DFT results

Q: What does r2SCAN meta-GGA give for migration of the H interstitial in hexagonal N6Ta5 (space group P6_3/mcm, #193) (remark: not checked against measurements; the real crystal is probably full of vacancies, unlike this ideal one)?
A: The activation energy for migration along [001] neglecting zero-point energy is 1.81 eV and the migration energy Em along [001] including zero-point energy is 1.64 eV.